Simulation summary

* MoO₃, point defect Ta(Mo) in a sheet, 25% Ta-doped: HSE06@PBE (remark: doubtful) E_vac − E_VBM 9.50 eV
* ordered In₀.₂Ga₀.₈As (Imm2), (1 0 0) surface, thickness t = 8.3 Å: DFT (PBE) E_vac − E_VBM 4.97 eV
* fergusonite YNbO₄, (0 1 0) surface, thickness t = 10.9 Å: DFT (PBEsol) E_vac − E_VBM 7.11 eV
* ZnS (P4₂/mnm), (0 0 1) surface, thickness t = 11.4 Å: DFT (PBEsol) E_vac − E_VBM 6.06 eV [observed: ZnS (phase not stated): ionisation energy 7.5 eV]